Simulation summary

Task: estimate the rev-vdW-DF2//r2SCAN+rVV10 result for the reaction HfI4 → HfI3* + I* at a full inhibitor layer of aniline (bound by aniline → C6H6N* + ½ H2; 1.9 per nm²), less one molecule per cell, on Ru(0001) (clean surface) (1.57 nm² cell) (remark: not checked against measurements; other bonds change too).
Answer: ΔE‡ relative to the separated reactants -4.56 eV, activation energy Ea referenced to the adsorbed state 0.07 eV, TS energy on the inhibited surface relative to that on the uninhibited surface, each at its best site 0.38 eV and ΔEr for forming the adsorbed products from the non-interacting reactants -4.65 eV

Q: What does optB88-vdW//r2SCAN+rVV10 give for the reaction O-[C4H12NSi]* + MoF6 → O-MoF5* + [C4H12NSi]F at a full inhibitor layer of bis(dimethylamino)dimethylsilane (bound by SiMe2(NMe2)2 + H* → SiC4H12N* + C2H7N; 1.8 per nm²), less one molecule per cell, on amorphous Al2O3 with 7.2 OH per nm² (1.11 nm² cell) (remark: not checked against measurements; from a constrained structure, not a true saddle; one patch of a glass that a learned potential made; the slab has a lower form)?
A: The ΔE‡ relative to the separated reactants is -0.05 eV and the activation energy Ea referenced to the adsorbed state is 1.05 eV.

Q: What does r2SCAN+rVV10 give for the reaction O-H* + Ru(PhEt)(Et-chd) → O-Ru(PhEt)(Et-chd·H)* (Ru(PhEt)(Et-chd) = (1-ethyl-1,4-cyclohexadiene)(ethylbenzene)ruthenium) on amorphous SiO2 surface bearing 4.1 OH groups per nm² (1.45 nm² cell) (remark: this method missed its lab check on barriers; a higher saddle may lie on the way; a lower path may exist; an approximate top, which may be no true saddle; one patch of a glass that a learned potential made; the slab has a lower form)?
A: The ΔE‡ relative to the separated reactants is -0.80 eV.

Task: estimate the rev-vdW-DF2//r2SCAN+rVV10 result for the reaction O-H* + Ru(EtCp)2 → O-Ru(EtCp)* + EtCpH (Ru(EtCp)2 = bis(ethylcyclopentadienyl)ruthenium) at a full inhibitor layer of butylphosphonic acid (bound by BuPO3H2 + OH* → PC4H10O3* + H2O; 3.3 per nm²) on amorphous HfO2 surface bearing 6.7 OH groups per nm² (1.19 nm² cell) (remark: not checked against measurements; one patch of a glass that a learned potential made).
Answer: ΔE‡ relative to the separated reactants 2.97 eV, activation energy Ea referenced to the adsorbed state 3.68 eV, TS energy on the inhibited surface relative to that on the uninhibited surface, each at its best site 2.15 eV, ΔEr for forming the adsorbed products from the non-interacting reactants 2.92 eV and ΔE_rxn (separated reactants → separated products) 2.04 eV

Task: estimate the PBE0-D3(BJ) on r2SCAN+rVV10 geometries result for the reaction Si-Si + HF → Si-F + H-Si of one molecule with one Si-Si bond in Si40C44H60 model of a-SiC:H at 42 at% H (at one 2.49 Å bond picked for a low product, with the attacked Si bonded to 1 H, 2 C and 1 Si, and the leaving Si to 3 C and 1 Si at angles of 98°, 107° and 135° to the bond) (remark: barely checked against measurements; the glass is a bond-switching model; probably about 0.2 eV too low, to judge by coupled cluster on molecules).
Answer: transition-state energy relative to the gas-phase molecule and pristine glass 1.83 eV and Ea (from the molecule's lowest state next to the bond) 2.07 eV

Q: What does PBE0-D3(BJ) on r2SCAN+rVV10 geometries give for the reaction Si-H + HF → Si-F + H2 of one molecule with one Si-H bond in amorphous SiN:H containing 20 at.% hydrogen (modeled as Si44N62H26) (at one 1.49 Å bond picked for a low product, with the attacked Si bonded to 1 H and 3 N, and the leaving H to 1 Si) (remark: barely checked against measurements; the glass is a bond-switching model; probably about 0.2 eV too low, to judge by coupled cluster on molecules)?
A: The transition-state energy relative to the gas-phase molecule and pristine glass is 1.04 eV and the Ea (from the molecule's lowest state next to the bond) is 1.11 eV.

Task: estimate the rev-vdW-DF2//r2SCAN+rVV10 result for the reaction N-H* + HfCl4 → N-HfCl3* + HCl at a full inhibitor layer of 1,2,4-triazole (bound by triazole + NH2* → C2H2N3* + NH3; 3.4 per nm²) on a-Si3N4 with 4.3 NH2/nm² and 4.3 NH/nm² (1.16 nm² cell) (remark: not checked against measurements; its edge-sharing tetrahedra may be unusually reactive; one patch of a glass that a learned potential made; the slab has a lower form).
Answer: ΔE‡ relative to the separated reactants 0.61 eV, activation energy Ea referenced to the adsorbed state 1.96 eV, TS energy on the inhibited surface relative to that on the uninhibited surface, each at its best site 1.68 eV, ΔEr for forming the adsorbed products from the non-interacting reactants 0.09 eV and ΔE_rxn (separated reactants → separated products) 0.42 eV

Task: estimate the optB88-vdW//r2SCAN+rVV10 result for the reaction Ru(EtCp)2 → C14H17Ru* + H* (by C-H scission; Ru(EtCp)2 = bis(ethylcyclopentadienyl)ruthenium) at a full inhibitor layer of butanal (bound by butanal → C4H7O* + ½ H2; 5.9 per nm²), less one molecule per cell, on Mo(110) (clean surface) (1.54 nm² cell) (remark: not checked against measurements).
Answer: ΔE‡ relative to the separated reactants 1.18 eV, activation energy Ea referenced to the adsorbed state 2.08 eV, TS energy on the inhibited surface relative to that on the uninhibited surface, each at its best site 3.66 eV and ΔEr for forming the adsorbed products from the non-interacting reactants 0.48 eV

Task: estimate the r2SCAN+rVV10 result for the reaction Ru(tmm)(CO)3 → Ru(tmm)(CO)2* + CO* (Ru(tmm)(CO)3 = tricarbonyl(trimethylenemethane)ruthenium) at a full inhibitor layer of pyridine (bound by pyridine → C5H4N* + ½ H2; 4.7 per nm²) on Cu(111) (clean surface) (1.48 nm² cell) (remark: not checked against measurements; a higher saddle may lie on the way; a surface atom is drawn up, over an unknown barrier; an unconfirmed saddle).
Answer: ΔE‡ relative to the separated reactants 2.32 eV, activation energy Ea referenced to the adsorbed state 2.83 eV and TS energy on the inhibited surface relative to that on the uninhibited surface, each at its best site 3.08 eV

Task: estimate the rev-vdW-DF2//r2SCAN+rVV10 result for the reaction Hf(NMe2)4 → C8H23HfN4* + H* (by C-H scission; Hf(NMe2)4 = tetrakis(dimethylamido)hafnium) at a full inhibitor layer of trichloro(propyl)silane (bound by Si(nPr)Cl3 → SiC3H7* + 3 Cl*; 1.3 per nm²), less one molecule per cell, on W(110) (clean surface) (1.48 nm² cell) (remark: not checked against measurements; the inhibitors move aside, over an unknown barrier).
Answer: ΔE‡ relative to the separated reactants -2.93 eV, activation energy Ea referenced to the adsorbed state 0.36 eV, TS energy on the inhibited surface relative to that on the uninhibited surface, each at its best site 0.11 eV and ΔEr for forming the adsorbed products from the non-interacting reactants -3.80 eV

Task: estimate the r2SCAN+rVV10 result for the reaction Si-F + H2O → Si-OH + HF of one molecule with one Si-F bond in fluorosilicate glass (SiOF) with 7% F (modelled as Si36F8O68) (at one 1.58 Å bond picked for a low transition state, with the attacked Si bonded to 1 F and 3 O, and the leaving F to 1 Si) (remark: barely checked against measurements; the glass is a bond-switching model; probably about 0.2 eV too low, to judge by coupled cluster on molecules).
Answer: transition-state energy relative to the gas-phase molecule and pristine glass 0.62 eV and Ea (from the molecule's lowest state next to the bond) 0.38 eV

Q: What does r2SCAN+rVV10 give for the reaction [C2H5O]* + Hf(NMe2)4 → NMe2* + [C2H5O]Hf(NMe2)3 (Hf(NMe2)4 = tetrakis(dimethylamido)hafnium) at a full inhibitor layer of ethanol (bound by EtOH → C2H5O* + ½ H2; 5.4 per nm²), less one molecule per cell, on Co(0001) (clean surface) (1.47 nm² cell) (remark: not checked against measurements; an unconfirmed saddle; the reference layer relaxed to a lower form)?
A: The ΔE‡ relative to the separated reactants is 0.66 eV and the activation energy Ea referenced to the adsorbed state is 1.32 eV.

Task: estimate the optB88-vdW//r2SCAN+rVV10 result for the reaction O-H* + HfCl4 → O-HfCl3* + HCl at a full inhibitor layer of (dimethylamino)trimethylsilane (bound by SiMe3(NMe2) + H* → SiC3H9* + C2H7N; 3.4 per nm²), less one molecule per cell, on amorphous InGaZnO4 surface bearing 6.9 OH groups per nm² (1.16 nm² cell) (remark: not checked against measurements; from a constrained structure, not a true saddle; one patch of a glass that a learned potential made; the slab has a lower form; the top may be a constrained point on the way into the layer).
Answer: ΔE‡ relative to the separated reactants -0.33 eV and TS energy on the inhibited surface relative to that on the uninhibited surface, each at its best site 1.34 eV

Q: What does r2SCAN+rVV10 give for the reaction Si-C + HF → Si-F + H-C of one molecule with one Si-C bond in H-free amorphous silicon oxycarbide with 9 at.% C (Si42C10O64 model) (mean over 3 typical bonds) (remark: barely checked against measurements; the glass is a bond-switching model; probably about 0.2 eV too low, to judge by coupled cluster on molecules)?
A: The transition-state energy relative to the gas-phase molecule and pristine glass is 1.95 eV and the Ea (from the molecule's lowest state next to the bond) is 2.19 eV.

Q: What does optB88-vdW//r2SCAN+rVV10 give for the reaction RuCp2 → C10H9Ru* + H* (by C-H scission, on the surface's metal atoms; RuCp2 = bis(cyclopentadienyl)ruthenium) at a full inhibitor layer of butanal (bound by butanal → C4H7O* + ½ H2; 5.6 per nm²) on clean TiN(100) (1.78 nm² cell) (remark: not checked against measurements; from a constrained structure, not a true saddle)?
A: The ΔE‡ relative to the separated reactants is 4.98 eV, the activation energy Ea referenced to the adsorbed state is 5.75 eV and the TS energy on the inhibited surface relative to that on the uninhibited surface, each at its best site is 4.30 eV.

Task: estimate the r2SCAN on r2SCAN+rVV10 geometries result for the reaction Si-O + NH3 → Si-NH2 + H-O of one molecule with one Si-O bond in phosphosilicate glass with one P to eight Si (modelled as Si32P4O74) (at one 1.63 Å bond picked for a low transition state and for a low product, with the attacked Si bonded to 4 O, and the leaving O to 1 P and 1 Si at an angle of 155° to the bond) (remark: barely checked against measurements; the glass is a bond-switching model; probably about 0.2 eV too low, to judge by coupled cluster on molecules; a higher saddle may lie on the way).
Answer: transition-state energy relative to the gas-phase molecule and pristine glass 0.59 eV and Ea (from the molecule's lowest state next to the bond) 1.08 eV

Q: What does PBE0-D3(BJ) on r2SCAN+rVV10 geometries give for the reaction Si-O + NH3 → Si-NH2 + H-O of one molecule with one Si-O bond in amorphous SiO2 with one OH group to six Si (modelled as Si36O75H6) (at one 1.63 Å bond picked for a low transition state, with the attacked Si bonded to 4 O, and the leaving O to 2 Si at an angle of 138° to the bond) (remark: barely checked against measurements; the glass is a bond-switching model; probably about 0.2 eV too low, to judge by coupled cluster on molecules)?
A: The transition-state energy relative to the gas-phase molecule and pristine glass is 0.24 eV and the Ea (from the molecule's lowest state next to the bond) is 0.78 eV.